Simulation summary

Bi2Te3 [P-3m1] / HSE06 + SOC / thermoelectric power of the undoped crystal at room temperature with density-of-states scattering: -216 μV K⁻¹ / thermoelectric power of the undoped crystal at 600 K with density-of-states scattering: -152 μV K⁻¹ / thermoelectric power of the undoped crystal at 900 K with density-of-states scattering: -123 μV K⁻¹
cubic calcium metatantalate, negative charge carriers (e⁻) / r2SCAN + SOC / maximum power factor divided by relaxation time at room temperature with a Seebeck coefficient magnitude of at least 100 μV/K: 11 ×10¹⁰ W/(m K² s) / maximum power factor divided by relaxation time at 600 K with a Seebeck coefficient magnitude of at least 100 μV/K: 37 ×10¹⁰ W/(m K² s)
Sn₂SiF₈ [C2/m], hole carriers / r2SCAN + SOC / Seebeck coefficient at room temperature and a carrier concentration of 1e+18 cm⁻³: 739 μV K⁻¹ / Seebeck coefficient at room temperature and a carrier concentration of 1e+19 cm⁻³: 541 μV K⁻¹ / Seebeck coefficient at room temperature and a carrier concentration of 1e+20 cm⁻³: 343 μV K⁻¹ / Seebeck coefficient at room temperature and a carrier concentration of 1e+21 cm⁻³: 148 μV K⁻¹
Sm₂O₂Te [I4/mmm], at 600 K / r2SCAN / frequency at 50% cumulative lattice thermal conductivity: 81 cm-1 / frequency at 90% cumulative lattice thermal conductivity: 412 cm-1
Ag₂GeTe₂Se [Cmc2₁] / r2SCAN+rVV10 / mean force-constant self-term for Ag: 51 N/m / mean force-constant self-term for Ge: 155 N/m / mean force-constant self-term for Te: 112 N/m / mean force-constant self-term for Se: 103 N/m
Zr₂ZnSrN₄ [Cmcm], at 300 K / r2SCAN / lattice thermal conductivity κL of an individual 100 nm crystallite along the a axis: 3.8 W m-1 K-1 / κL ∥ b (within one 100 nm grain): 2.1 W m-1 K-1 / intragrain lattice thermal conductivity along c for a grain size of 100 nm: 2.1 W m-1 K-1
Mg2HgCdS4 [I-42m] / r2SCAN / one-dimensional rms displacement of Mg atoms at 0 K: 0.060 Å / one-dimensional rms displacement of Hg atoms at 0 K: 0.045 Å / one-dimensional rms displacement of Cd atoms at 0 K: 0.046 Å / one-dimensional rms displacement of S atoms at 0 K: 0.054 Å
Ta₂Te₃ [C2/m] / PBEsol + SOC / λe-ph: 0.43 / partial λ of the lowest three phonon branches relative to λ_tot: 17 % / superconducting Tc: 0.32 K / Tc^aniso: 0.38 K / McMillan Tc: 0.38 K / Allen-Dynes superconducting critical temperature: 0.38 K
Rb2MoO4 [C2/m] / r2SCAN / one-dimensional rms displacement of Rb atoms at 0 K: 0.053 Å / one-dimensional rms displacement of Mo atoms at 0 K: 0.042 Å / one-dimensional rms displacement of O atoms at 0 K: 0.074 Å
Re₂BiO₆ [C2/c] / HSE06 + SOC / intrinsic electrical conductivity in the most conductive direction divided by the relaxation time at room temperature: 140 ×10¹⁸ per Ω m s / intrinsic electrical conductivity in the most conductive direction divided by the relaxation time at 600 K: 130 ×10¹⁸ per Ω m s / intrinsic electrical conductivity in the most conductive direction divided by the relaxation time at 900 K: 130 ×10¹⁸ per Ω m s / undoped conductivity-to-relaxation-time ratio in the second most conductive principal direction at room temperature: 130 ×10¹⁸ per Ω m s / undoped conductivity-to-relaxation-time ratio in the second most conductive principal direction at 600 K: 130 ×10¹⁸ per Ω m s / undoped conductivity-to-relaxation-time ratio in the second most conductive principal direction at 900 K: 120 ×10¹⁸ per Ω m s
dolomite-type MnSnB₂O₆, at 300 K / r2SCAN+U / lattice thermal conductivity κL of an individual 100 nm crystallite along the a axis: 7.9 W m-1 K-1 / κL ∥ b (within one 100 nm grain): 7.9 W m-1 K-1 / intragrain lattice thermal conductivity along c for a grain size of 100 nm: 4.5 W m-1 K-1
IrCa₃SrO₆ [C2] / r2SCAN / mean force-constant self-term for Sr: 135 N/m / mean force-constant self-term for Ca: 123 N/m / mean force-constant self-term for Ir: 625 N/m / mean force-constant self-term for O: 154 N/m
cerussite (lead carbonate) / r2SCAN / frequency of the most intense IR-active phonon: 1413 cm-1 / IIR of the strongest band: 1510 km/mol / total IR intensity: 4010 km/mol / highest infrared-active longitudinal optical mode frequency: 1508 cm-1
Au₂BaSiS₄ [I222], negative charge carriers (e⁻) / r2SCAN + SOC / Seebeck coefficient at room temperature and a carrier concentration of 1e+18 cm⁻³: -358 μV K⁻¹ / Seebeck coefficient at room temperature and a carrier concentration of 1e+19 cm⁻³: -172 μV K⁻¹ / Seebeck coefficient at room temperature and a carrier concentration of 1e+20 cm⁻³: -50 μV K⁻¹
chalcopyrite NaPN₂ [I-42d] / r2SCAN / root-mean-square displacement of sodium along the c axis at 298 K: 0.136 Å / square root of the mean-square displacement (MSD) of Na along an axis normal to c at 298 K: 0.086 Å / root-mean-square displacement of phosphorus along the c axis at 298 K: 0.055 Å / square root of the mean-square displacement (MSD) of P along an axis normal to c at 298 K: 0.053 Å / root-mean-square displacement of nitrogen along the c axis at 298 K: 0.080 Å / square root of the mean-square displacement (MSD) of N along an axis normal to c at 298 K: 0.067 Å
huntite-type gadolinium chromium borate / r2SCAN+U and HSE06 / εs: 10.5
Tm₂BaS₄ [Pnma], at 300 K / r2SCAN+rVV10 / frequency at 50% cumulative lattice thermal conductivity for 100 nm grains: 59 cm-1 / frequency at 90% cumulative lattice thermal conductivity for 100 nm grains: 113 cm-1
Ag₆SeF₁₂ [R-3] / r2SCAN (remark: has imaginary modes; may be too low, without LO-TO splitting) / highest phonon frequency ω_max: 486 cm-1
SnRhNb [F-43m] / r2SCAN / elastic tensor component C11: 260 GPa / elastic tensor component C12: 126 GPa / elastic tensor component C44: 73.5 GPa
Nb₂NiMg₂O₈ [C2/c] / HSE06 / clamped-ion dielectric permittivity ε(∞): 4.15 / optical index n: 2.04 / birefringence: 0.077 / reflectance in the transparent region below the gap: 0.117 / electronic polarizability: 17.4 Å³ per formula unit
La₅O₂NS₄ [C2/m], at 600 K / r2SCAN / lattice thermal conductivity (kL): 1.6 W m-1 K-1 / lattice thermal conductivity κ_pure of isotopically pure material: 1.6 W m-1 K-1 / phonon thermal conductivity κph in grains of size 100 nm: 1.3 W m-1 K-1 / lattice thermal diffusivity: 0.88 mm²/s / heat capacity at constant volume (Cv): 1.82 MJ/(m³ K) / specific-heat-weighted anharmonic phonon linewidth in percent of frequency: 5.0
Al₂InSb₃ [Cc] / r2SCAN+rVV10 and r2SCAN / elastic tensor component C46: -8.2 GPa
GaInCu₂O₄ [P-3m1] / r2SCAN / one-dimensional rms displacement of Cu atoms at 298 K: 0.111 Å / one-dimensional rms displacement of In atoms at 298 K: 0.073 Å / one-dimensional rms displacement of Ga atoms at 298 K: 0.073 Å / one-dimensional rms displacement of O atoms at 298 K: 0.078 Å
Hf₂Se₃S [P-3m1], hole carriers / HSE06 + SOC / peak relaxation-time-normalized power factor at room temperature: 9.0 ×10¹⁰ W/(m K² s) / peak relaxation-time-normalized power factor at 600 K: 24 ×10¹⁰ W/(m K² s) / peak relaxation-time-normalized power factor at 900 K: 39 ×10¹⁰ W/(m K² s)